Computed values

tin dioxide (SnO2) (space group Pbca) ((001) in-plane biaxial strain of +1.5%, no out-of-plane cell relaxation) was studied in HSE, where its theoretical electronic band gap equals 2.25 eV. In experiments on unstrained SnO2 (P42/mnm), the band gap is 3.6 eV (bulk).
Within MEAM (force field), V5Pd (space group Cmmm) (remark: doubtful: it relaxed to a cell whose proportions differ from the given one's by over 8%) is found to have a polycrystalline shear modulus in the Voigt-Reuss-Hill approximation of 51.98 GPa, a VRH Young's modulus of 141.9 GPa, a Hill-averaged Poisson ratio of 0.365, a polycrystalline P-wave velocity of 5.882 km s⁻¹, a transverse elastic wave velocity in the polycrystal of 2.709 km s⁻¹ and a Debye temperature derived from elastic moduli of 376.1 K.
Within SevenNet-l3i5 (machine-learned potential), ZrTi2O (space group Imma) (remark: doubtful: the cells may differ in a second way, such as a distortion that only some of them made, so their differences needn't come from the stated change) is found to have a K0 of 104 GPa.
Within GGA-PBEsol, L12 TiPd3 (space group Pm-3m) (-1.5% biaxial strain in the (111) plane) (remark: doubtful: the average over energy may be far from the value at the Fermi level itself, and can even change the other way) is found to have a density of states N(E) averaged over approximately EF ± 0.2 eV of 0.524 states/eV per atom.
Within DFT-LDA, CuSc2InN (space group P4/mmm) is found to have a mean atomic volume of 15.2 Å³/atom.
CaBi2HfO6 (space group R3) (-3.6% (0001) biaxial strain) was studied in HSE, where its εzz (z normal to the (0001) plane) equals 2.129 %.
ZrTiTe4 (space group P2/m) was studied in BEEF-vdW (remark: doubtful), where its density of states N(E) averaged over approximately EF ± 0.2 eV equals 0.369 states/eV per atom.
Within PET-OMAD-S+D3(BJ) (machine-learned potential), HfSe5 (space group Cmcm) is found to have a ΔEf of -0.66 eV per atom.
Within MACE-MPA-0 (machine-learned potential), Mn3MoCo4 (space group I4/mmm) is found to have a mean atomic volume of 11.7 Å³/atom.
Rb3InP2 (space group Ibam) (lattice fixed to that of K3InP2) was studied in GGA-PBEsol, where its min. optical phonon freq. at Γ (imag. as negative) equals 47.78 cm⁻¹.
AuCuGa (space group P3m1) was studied in r²SCAN-L, where its density of states N(E) averaged over approximately EF ± 0.2 eV equals 0.325 states/eV per atom and its mean Fermi speed equals 8.560 10⁵ m/s.
Within r²SCAN, BeCu2SiS4 (space group I-42m) ((100) in-plane biaxial strain of +3%, no out-of-plane cell relaxation) (remark: without LO-TO splitting) is found to have a highest Γ-point phonon frequency of 539 cm⁻¹.